{"formula": "tetragonal Pt4ScY3", "sg": "P4/mmm, No. 123", "xc": "LDA (VWN)", "remark": "doubtful", "density of states within about 0.2 eV of the Fermi level [states/eV per atom]": 0.521}
{"formula": "CaMgSe2", "sg": "C2/m", "xc": "TASK", "electron effective mass [m_e]": 0.61}
{"formula": "orthorhombic barium metastannate (BaSnO3)", "sg": "Imma, No. 74", "xc": "PBEsol", "formation energy [eV/atom]": -2.3}
{"formula": "La2Sn2Te", "sg": "R-3m", "xc": "PBEsol", "lowest optical phonon at the zone centre (negative if imaginary) [cm⁻¹]": 80.95}
{"formula": "trigonal discandium carbide (Sc2C)", "sg": "P-3m1, No. 164", "case": "+1% (0001) biaxial strain, out-of-plane dimension fixed", "xc": "PET-OMat-S (machine-learned potential)", "lowest optical phonon at the zone centre (negative if imaginary) [cm⁻¹]": 197.0}
{"formula": "tetragonal LaSbSc", "sg": "I4/mmm, No. 139", "xc": "vdW-DF-cx", "formation energy [eV/atom]": -0.9}
{"formula": "orthorhombic Ge2Mo2SiTi3W", "sg": "Amm2, No. 38", "xc": "TPSS", "formation energy [eV/atom]": -0.5}
{"formula": "cubic HfMgPd2", "sg": "Fm-3m, No. 225", "xc": "LDA", "density of states within about 0.2 eV of the Fermi level [states/eV per atom]": 0.592, "mean Fermi velocity [10⁵ m/s]": 5.914}
{"formula": "orthorhombic Al3BP3Sb", "sg": "Pmm2, No. 25", "xc": "r2SCAN+D3(BJ)", "formation energy [eV/atom]": -0.3}
{"formula": "Sc2SiTe", "sg": "R-3m", "case": "+2% biaxial strain in the (10-10) plane", "xc": "PET-OMat-S (machine-learned potential)", "remark": "without LO-TO splitting", "highest zone-center phonon [cm-1]": 303}
{"formula": "tetragonal Ge2LaNiSn", "sg": "I4mm, No. 107", "xc": "PBEsol", "lowest optical phonon at the zone centre (negative if imaginary) [cm⁻¹]": 84.58}
{"formula": "tetragonal In2Ti2ZnZr", "sg": "I4/mmm, No. 139", "xc": "r2SCAN", "remark": "without LO-TO splitting", "highest zone-center phonon [cm-1]": 257}